First-principles data

formula, case, functional, remark, result
"process e⁻ + RhCl2(NH2) → RhCl2⁻ + NH2 (DEA, gas phase)", -, PBE0-D3(BJ)//ωB97X-D3(BJ), not checked against measurements; a ground state's spin is unsure, thermodynamic threshold energy at 0 K -1.09 eV
amorphous indium-zinc oxide (1:3 In:Zn), "O atom (bonded to 1 In and 3 Zn; 3.64 Å from the defect) at interstitial H (charge -1; as a hydroxyl; nearest metals Zn at 2.3 Å, Zn at 2.4 Å, Zn at 2.5 Å, Zn at 2.7 Å and Zn at 2.9 Å)", HSE06 on r²SCAN geometries, "such values missed their lab check; a learned potential made the glass; it may ionize in a larger cell; metals trap two of the electrons, and in HSE06 such forms are almost never as stable as charge +1; includes a lasting rearrangement of the glass", ¹⁷O quadrupolar coupling constant C_Q -2.60 MHz
ferroelectric orthorhombic hafnia, "vacant O site, charge -1, spin 1/2, on the O site with 4 Hf at a mean 2.18 Å, about C1 symmetry, nucleus: Hf with 6 O at 2.04 to 2.23 Å, 3.38 Å from the atom with the most spin", PBEsol on HSE06 geometries, the electron may be partly the host's own, spin density integrated over the atom's Voronoi cell 0.097 electrons
substitutional nitrogen impurity (N_O) in an amorphous oxide of In and Ga in the atomic ratio 1:5, "O site, first coordination shell in the undefected structure: 3 Ga at 1.84, 1.90, 1.98 Å", DD-PBE0, "a learned potential made the glass; not checked against measurements, and a related check on crystals missed; a single hole may be bound too weakly; one site in one model; includes a lasting rearrangement of the glass", effective electron correlation energy (U) -0.25 eV
wurtzite zinc oxide, "vacant Zn site neighboring Na incorporated on the Zn sublattice, in the lowest-energy configuration along its migration path", PBEsol, the pair may not be bound; a rival form or path lies close; not checked against measurements, Ω_rel for q = -3 with E_F at the valence-band maximum 6.3 Å³; Ω_rel for q = -3 with E_F at the conduction-band minimum 1.5 Å³
"2,2,6,6-tetramethyl-3,5-heptanedione (enol) adsorbed on amorphous Si3N4 with 4.3 NH2 and 4.3 NH per nm²", "undissociated, 0.43 molecules/nm²", ωB97M-V//r²SCAN+rVV10, "not checked against measurements; one small patch, and a learned potential made the glass; the surface is metastable, as it has a lower form; at best metastable, as a reacted form is lower in r2SCAN+rVV10", "energy of adsorption, negative when adsorption is favorable -0.97 eV"
wurtzite BeO with Mg on 50% of the cation sites, "stress-free, one quasi-random Be24Mg24O48 cell, single domain", PBEsol, not checked against measurements, "piezoelectric charge coefficient (d33) 25.0 pm/V; piezoelectric charge coefficient (d31) -10.2 pm/V; piezoelectric charge coefficient (d15) -2.8 pm/V; effective thin-film piezoelectric constant d33,f, clamped in plane, along c 12.37 pm/V"
hydrolytic cleavage of the silicon–oxygen bond of the SiO2 model compound Si(OSiH3)2Cl-OSiH3 facilitated by aqueous H3PO4, "3 extra explicit H2O, [etchant] = 1 M, associative pathway", ωB97M-V/SMD//B3LYP-D4, this method missed its lab check, TS4 electronic energy relative to infinitely separated reactants (Si-O bond scission) -12.1 kJ mol⁻¹; electronic energy of the product complex relative to the isolated reactants -25.1 kJ mol⁻¹
Hf-doped rutile TiO2 (1 Hf replacing Ti in 8 formula units), "epitaxial (001) film, misfit strain +2%, C2 symmetry, a ≤ b in the ideal rutile setting", PBEsol on r²SCAN+rVV10 geometries, not checked against measurements, a-axis Born effective charge averaged over the O atoms -2.82 e; average Born effective charge of O along the b axis -2.82 e; mean Z*_cc(O) -3.65 e
single W adatom on W(110) with 25% of the surface-layer atoms replaced by Mg, -, transition-state theory on PBEsol with r²SCAN+rVV10's prefactor, not checked against measurements; the added element's arrangement is assumed, k_hop per path along the easiest direction (T = 25 °C) 1.5e-35 s⁻¹; k_hop per path along the easiest direction (T = 100 °C) 5.6e-26 s⁻¹; k_hop per path along the easiest direction (T = 250 °C) 4.5e-15 s⁻¹; k_hop per path along the easiest direction (T = 400 °C) 5e-09 s⁻¹
"B in an interstitial site at the commensurate NiAl(110)/TaN(0001) interface, TaN in the WC-type structure with Ta termination", "solute coverage 1 atom per 1.51 nm², 13:20 coincidence cell, 16.1° rotation, TaN strained 1.5% and -0.6%", r²SCAN, "this method missed its lab check; an idealized interface, with no sites tried inside the TaN; the host has moments that may be an artifact; the conductor would break within itself first", "Rice-Wang strengthening energy per solute atom (positive = strengthening, negative = embrittling), solute remaining on the TaN surface 0.16 eV; ΔW_sep/A, solute on the TaN fracture surface 0.02 J m-2"
pristine Cu(111), "reaction [C2H3O2]* + Ta(NMe2)5 → NMe2* + [C2H3O2]Ta(NMe2)4* (Ta(NMe2)5 = pentakis(dimethylamido)tantalum) at a full inhibitor layer of acetic acid (bound by AcOH → C2H3O2* + ½ H2; 6.7 per nm²), less one molecule per cell,, 1.48 nm² supercell, gas pressure 10 Pa", transition-state theory on optB88-vdW//r²SCAN+rVV10, "not checked against measurements; a product has no bond to the surface, and might desorb; a surface atom is drawn up, over an unknown barrier; from a constrained structure, not a true saddle; the constraint may raise the top; the product can fall back, so it assumes a further step that takes 1 s; with estimated vibrations", "log10(r_net / s⁻¹) per site at 150 °C, competing reactions neglected -7.5; log10(r_net / s⁻¹) per site at 250 °C, competing reactions neglected -6.4; log10(r_net / s⁻¹) per site at 350 °C, competing reactions neglected -6.2"